Computed values

Crystal; Space group; System; Theory; Remark; Result; lab value
cadmium telluride (CdTe); -; neutral interstitial H atom, cell size N_atoms = 32; r²SCAN; -; "theoretical largest gap near E_F 1.100 eV; theoretical gap between the highest occupied and lowest unoccupied levels 0.000 eV"; undoped CdTe (F-43m): band gap 1.45 eV (bulk)
ordered W0.75Mo0.25Se2; #25; -; HSE06@PBE; -; "theoretical largest gap near E_F 1.267 eV; theoretical gap between the highest occupied and lowest unoccupied levels 1.267 eV"; -
Zn2SiO4; I-42d; Ga substituting for Si, 1 in 4; PBEsol; -; "theoretical largest gap near E_F 2.426 eV; theoretical gap between the highest occupied and lowest unoccupied levels 0.000 eV"; undoped Zn2SiO4 (willemite, R-3): band gap 5.4 eV
ordered Ga0.75Al0.25P; #115; neutral interstitial F atom, cell size N_atoms = 32; PBE; -; "theoretical largest gap near E_F 1.586 eV; theoretical gap between the highest occupied and lowest unoccupied levels 0.000 eV"; -
BaFe2S4; #173; Ni on the Fe site, substitution level 1/8; PBEsol; -; "theoretical largest gap near E_F 0.203 eV; theoretical gap between the highest occupied and lowest unoccupied levels 0.203 eV"; -
CdZn2Se3; #156; neutral Cd-on-Zn antisite defect (site 4 of 4), cell size N_atoms = 48; PBE0@PBE; -; "theoretical largest gap near E_F 2.425 eV; theoretical gap between the highest occupied and lowest unoccupied levels 2.425 eV"; -
Zn3SeTe2; #156; neutral missing Te atom (site 3 of 4), cell size N_atoms = 36; HSE06@PBE; -; "theoretical largest gap near E_F 1.339 eV; theoretical gap between the highest occupied and lowest unoccupied levels 1.339 eV"; -
ordered GaP0.5As0.5; #31; Te on the P site, substitution level 1/8; r2SCAN+D3(BJ); -; "theoretical largest gap near E_F 1.317 eV; theoretical gap between the highest occupied and lowest unoccupied levels 0.000 eV"; undoped GaP0.5As0.5 (alloy, F-43m): band gap 2.05 eV
Sr3VMnO8; #160; neutral missing Sr atom (site 1 of 3), cell size N_atoms = 26; PBEsol; doubtful: the moment doesn't fit the electron count, so bands are partly filled on this k-mesh; "theoretical largest gap near E_F 0.490 eV; theoretical gap between the highest occupied and lowest unoccupied levels 0.000 eV"; -
AlBN2; #8; with -0.5% equibiaxial strain parallel to (001) in the ordered crystal's frame; HSE06@PBE; -; "theoretical largest gap near E_F 3.553 eV; theoretical gap between the highest occupied and lowest unoccupied levels 3.553 eV"; -
ordered Ge0.5Si0.5O2; #20; neutral missing O atom (site 1 of 2), cell size N_atoms = 24; HSE06@PBE; -; "theoretical largest gap near E_F 6.210 eV; theoretical gap between the highest occupied and lowest unoccupied levels 6.210 eV"; -
aluminum nitride (AlN); -; neutral missing Al atom, cell size N_atoms = 36; HSE06@PBE; -; "theoretical largest gap near E_F 3.208 eV; theoretical gap between the highest occupied and lowest unoccupied levels 0.858 eV; maximum atom-resolved spin moment 0.221 Bohr magnetons"; undoped AlN (hexagonal, P63mc): band gap 6.0 eV
ordered Ge1.5Si1.5N4; #44; In on the Si site (6-fold site), substitution level 1/6; revPBE; -; "theoretical largest gap near E_F 1.358 eV; theoretical gap between the highest occupied and lowest unoccupied levels 0.000 eV"; -
HfSi5N8; #6; Ce on the Si site (site 5 of 5), substitution level 1/15; r²SCAN; -; "theoretical largest gap near E_F 1.756 eV; theoretical gap between the highest occupied and lowest unoccupied levels 1.756 eV"; -
CdHgZn2S4; P3m1; neutral Zn-on-Cd antisite, 32-atom cell; HSE06; -; "theoretical largest gap near E_F 1.827 eV; theoretical gap between the highest occupied and lowest unoccupied levels 1.827 eV"; -
K3BaSe2Cl; #123; I on the Cl site, substitution level 1/4; LDA; -; "theoretical largest gap near E_F 0.842 eV; theoretical gap between the highest occupied and lowest unoccupied levels 0.842 eV"; -